DFT results

am-InGaZnO₄, In atom (neighbours O at 2.12, 2.15, 2.24 and 2.44 Å; nearest metal Ga at 2.96 Å; 2.63 Å from the defect) with the most spin in its sphere at an O vacancy holding one H (charge 0; as H on metal; the missing O was bonded to 1 Ga and 2 Zn; nearest metals Ga at 1.7 Å, Zn at 2.1 Å, In at 2.6 Å, Zn at 3.0 Å and Zn at 3.4 Å) / r²SCAN (remark: a learned potential made the glass; this form is never the stable one in HSE06) / atomic s spin population ρ_s in the PAW sphere 0.235 electrons / p component of the local spin magnetization in the PAW sphere 0.073 electrons / n_d↑ − n_d↓ in the atom's PAW sphere -0.004 electrons
amorphous ternary oxide containing gallium and zinc in a mole ratio of 1 to 2, Ga atom (neighbours O at 1.87, 1.88, 2.08 and 2.09 Å; nearest metal Zn at 2.85 Å; 1.94 Å from the defect) with the most spin in its sphere at an O vacancy (charge +1; the missing O was bonded to 1 Ga and 3 Zn; nearest metals Ga at 1.9 Å, Zn at 2.2 Å, Zn at 2.3 Å, Zn at 2.5 Å and Zn at 3.5 Å) / HSE06 on r2SCAN geometries (remark: a learned potential made the glass; it may ionize in a larger cell; this form is never the stable one in HSE06) / atomic s spin population ρ_s in the PAW sphere 0.138 electrons / p component of the local spin magnetization in the PAW sphere 0.091 electrons / n_d↑ − n_d↓ in the atom's PAW sphere 0.004 electrons
amorphous In-Ga-Zn-O (In:Ga:Zn = 1:4:1), Ga atom (neighbours O at 1.81, 1.86 and 1.87 Å; H at 1.62 Å; nearest metal Ga at 2.95 Å; 1.62 Å from the defect) at an O vacancy holding two H (charge +1; as two H on metals; the missing O was bonded to 3 Ga and 1 Zn; nearest metals Ga at 1.8 Å, Ga at 2.0 Å, Ga at 2.4 Å, Zn at 2.5 Å and Ga at 3.5 Å) / r²SCAN (remark: a learned potential made the glass; the structure isn't a minimum in HSE06; this form is never the stable one in HSE06) / atomic s spin population ρ_s in the PAW sphere 0.001 electrons / p component of the local spin magnetization in the PAW sphere 0.003 electrons / n_d↑ − n_d↓ in the atom's PAW sphere 0.001 electrons
amorphous Ga-Zn oxide (Ga:Zn = 2:1), O atom (neighbours Ga at 1.85 Å (which has 3 O), Ga at 1.87 Å (4 O), Ga at 1.99 Å (5 O); 3.48 Å from the defect) at an O vacancy (charge +1; the missing O was bonded to 2 Ga and 1 Zn; nearest metals Ga at 1.8 Å, Zn at 2.4 Å, Ga at 3.0 Å, Ga at 3.1 Å and Ga at 3.2 Å) / r²SCAN (remark: a learned potential made the glass; this form is never the stable one in HSE06) / atomic s spin population ρ_s in the PAW sphere 0.006 electrons / p component of the local spin magnetization in the PAW sphere 0.048 electrons
amorphous In-Ga-Zn-O (In:Ga:Zn = 1:1:2), In atom (neighbours O at 2.06, 2.15, 2.19, 2.23, 2.25 and 2.34 Å; nearest metal Zn at 3.01 Å; 4.73 Å from the defect) at an O vacancy (charge +1; the missing O was bonded to 2 In and 2 Zn; nearest metals In at 2.0 Å, Zn at 2.0 Å, In at 2.5 Å, Zn at 2.6 Å and Zn at 3.5 Å) / LAK on r2SCAN geometries (remark: a learned potential made the glass; this form is never the stable one in HSE06) / atomic s spin population ρ_s in the PAW sphere 0.002 electrons / p component of the local spin magnetization in the PAW sphere 0.000 electrons / n_d↑ − n_d↓ in the atom's PAW sphere 0.001 electrons
amorphous ternary oxide containing indium and gallium in a mole ratio of 1 to 2, O atom (neighbours Ga at 1.86 Å (which has 3 O), Ga at 1.89 Å (4 O), Ga at 2.00 Å (4 O); 2.86 Å from the defect) at an O vacancy (charge +1; the missing O was bonded to 1 In and 2 Ga; nearest metals Ga at 1.5 Å, Ga at 2.1 Å, In at 2.2 Å, Ga at 3.4 Å and Ga at 3.4 Å) / LAK on r2SCAN geometries (remark: a learned potential made the glass; this form is never the stable one in HSE06) / atomic s spin population ρ_s in the PAW sphere 0.004 electrons / p component of the local spin magnetization in the PAW sphere 0.078 electrons
amorphous In-Ga-Zn oxide (In:Ga:Zn = 2:1:2), In atom (neighbours O at 2.04, 2.04, 2.13, 2.15 and 2.59 Å; nearest metal In at 3.12 Å; 3.61 Å from the defect) at an O vacancy holding one H (charge 0; as H on metal; the missing O was bonded to 2 In and 1 Zn; nearest metals Zn at 1.8 Å, In at 2.1 Å, In at 2.4 Å, Zn at 2.9 Å and Ga at 3.6 Å) / HSE06 on r2SCAN geometries (remark: a learned potential made the glass; this form is never the stable one in HSE06) / atomic s spin population ρ_s in the PAW sphere -0.001 electrons / p component of the local spin magnetization in the PAW sphere 0.000 electrons / n_d↑ − n_d↓ in the atom's PAW sphere 0.000 electrons
amorphous ternary oxide containing indium and zinc in a mole ratio of 1 to 2, In atom (neighbours O at 2.13, 2.14, 2.14, 2.21, 2.21 and 2.51 Å; nearest metal Zn at 3.14 Å; 4.32 Å from the defect) at interstitial H (charge 0; as H on metal; nearest metals Zn at 1.7 Å, Zn at 1.8 Å, Zn at 2.9 Å, In at 3.1 Å and Zn at 3.2 Å) / LAK on r2SCAN geometries (remark: a learned potential made the glass; this form is never the stable one in HSE06) / atomic s spin population ρ_s in the PAW sphere -0.002 electrons / p component of the local spin magnetization in the PAW sphere -0.002 electrons / n_d↑ − n_d↓ in the atom's PAW sphere 0.000 electrons
amorphous Ga-Zn oxide (Ga:Zn = 5:1), O atom (neighbours Ga at 1.86 Å (which has 4 O), Ga at 1.90 Å (4 O), Ga at 1.97 Å (3 O); 2.76 Å from the defect) at an O vacancy (charge +1; the missing O was bonded to 2 Ga and 1 Zn; nearest metals Ga at 1.8 Å, Zn at 2.0 Å, Ga at 2.7 Å, Ga at 3.2 Å and Ga at 3.7 Å) / LAK on r2SCAN geometries (remark: a learned potential made the glass; this form is never the stable one in HSE06) / atomic s spin population ρ_s in the PAW sphere 0.009 electrons / p component of the local spin magnetization in the PAW sphere 0.069 electrons
amorphous In-Ga-Zn oxide (In:Ga:Zn = 1:1:4), O atom (neighbours Ga at 1.84 Å (which has 3 O), Zn at 1.96 Å (4 O), Zn at 1.97 Å (4 O), Zn at 2.16 Å (4 O); 2.79 Å from the defect) at an O vacancy (charge +1; the missing O was bonded to 2 Ga and 2 Zn; nearest metals Ga at 1.8 Å, Ga at 1.9 Å, Zn at 2.5 Å, Zn at 2.7 Å and Zn at 3.3 Å) / LAK on r2SCAN geometries (remark: a learned potential made the glass; it may ionize in a larger cell; this form is never the stable one in HSE06) / atomic s spin population ρ_s in the PAW sphere 0.006 electrons / p component of the local spin magnetization in the PAW sphere 0.052 electrons
amorphous ternary oxide containing indium and gallium in a mole ratio of 1 to 5, Ga atom (neighbours O at 1.82, 1.83, 1.88 and 2.01 Å; nearest metal In at 2.85 Å; 3.61 Å from the defect) at an O vacancy holding one H (charge 0; as H on metal; the missing O was bonded to 3 Ga; nearest metals Ga at 1.7 Å, Ga at 1.9 Å, Ga at 2.2 Å, In at 3.1 Å and Ga at 3.4 Å) / LAK on r2SCAN geometries (remark: a learned potential made the glass; this form is never the stable one in HSE06) / atomic s spin population ρ_s in the PAW sphere 0.007 electrons / p component of the local spin magnetization in the PAW sphere 0.004 electrons / n_d↑ − n_d↓ in the atom's PAW sphere 0.005 electrons
amorphous In-Ga-Zn-O (In:Ga:Zn = 4:1:1), In atom (neighbours O at 2.05, 2.14, 2.16 and 2.25 Å; nearest metal In at 3.38 Å; 1.98 Å from the defect) at an O vacancy (charge +1; the missing O was bonded to 2 In and 1 Ga; nearest metals In at 1.9 Å, In at 2.0 Å, Ga at 2.8 Å, In at 3.2 Å and In at 4.0 Å) / r²SCAN (remark: a learned potential made the glass; it may ionize in a larger cell; this form is never the stable one in HSE06) / atomic s spin population ρ_s in the PAW sphere 0.050 electrons / p component of the local spin magnetization in the PAW sphere 0.044 electrons / n_d↑ − n_d↓ in the atom's PAW sphere 0.007 electrons